First-principles data

With LAK ΔSCF on r²SCAN geometries, we obtain for an amorphous oxide with a metal composition of In:Ga:Zn = 2:1:2 (melt-quench model no. 7, without defects) (remark: such values missed their lab check; a learned potential made the glass) a shift of the mean ΔBE (O 1s − In 3d) from its value in crystalline In₂O₃ of 0.13 eV, a change in the mean core-level separation E_b(O 1s) − E_b(Ga 2p) compared with the β-Ga₂O₃ crystal of -0.39 eV and a shift of the mean ΔBE (O 1s − Zn 2p) from its value in crystalline ZnO of -0.41 eV.
Calculations on amorphous In-Ga-Zn oxide (In:Ga:Zn = 3:2:1) (defect-free, quenched sample 7) with r²SCAN ΔSCF (remark: such values missed their lab check; a learned potential made the glass) yield a shift of the mean ΔBE (O 1s − In 3d) from its value in crystalline In₂O₃ of 0.01 eV, a change in the mean core-level separation E_b(O 1s) − E_b(Ga 2p) compared with the β-Ga₂O₃ crystal of -0.34 eV and a shift of the mean ΔBE (O 1s − Zn 2p) from its value in crystalline ZnO of -0.25 eV.
With r²SCAN ΔSCF, we obtain for amorphous In-Zn oxide (In:Zn = 1:5) (defect-free, quenched sample 3) (remark: such values missed their lab check; a learned potential made the glass) a shift of the mean ΔBE (O 1s − In 3d) from its value in crystalline In₂O₃ of 0.00 eV and a shift of the mean ΔBE (O 1s − Zn 2p) from its value in crystalline ZnO of -0.41 eV.
Calculations on an amorphous oxide with a metal composition of In:Ga:Zn = 1:3:2 (melt-quench model no. 6, without defects) with LAK ΔSCF on r²SCAN geometries (remark: such values missed their lab check; a learned potential made the glass) yield a shift of the mean ΔBE (O 1s − In 3d) from its value in crystalline In₂O₃ of 0.36 eV, a change in the mean core-level separation E_b(O 1s) − E_b(Ga 2p) compared with the β-Ga₂O₃ crystal of -0.11 eV and a shift of the mean ΔBE (O 1s − Zn 2p) from its value in crystalline ZnO of -0.19 eV.